Calculated properties

We ran r²SCAN on a (011) slab of Cs2AgVS4 (No. 70) and found that its surface energy σ is 0.08 J/m².
We ran r²SCAN on β-NaGaO2 and found that its formation energy per atom is -2.06 eV/atom.
When a (001) slab of Y2Pd (No. 62) is calculated with GGA-PBEsol, the surface energy σ is 1.12 J/m².
When a (103) slab of LaCuSb2 (No. 129) is calculated with r²SCAN+rVV10, the surface energy σ is 0.97 J/m².
When Sc7PbB12Bi (No. 156) is calculated with r²SCAN+rVV10, the density ρ is 5.50 g/cm3, the E_hull (compound itself excluded from the hull) is 74 meV atom⁻¹, the crystal binding energy relative to isolated atoms is 6.07 eV/atom and the DOS at EF is 0.38 per eV per atom.
We ran r²SCAN on Vac_{Si}^× in H-type La2Si2O7 and found that its M_tot(with vacancy) − M_tot(pristine) is 0.00 μB.
We ran r²SCAN+rVV10 on Sr3As8Te3 (P21/m) and found that its theoretical VBM–CBM gap is 0.73 eV.
We ran r²SCAN+rVV10 on Ca3MgSnTe5 (No. 44) and found that its atomic volume is 30.9 Å³ per atom.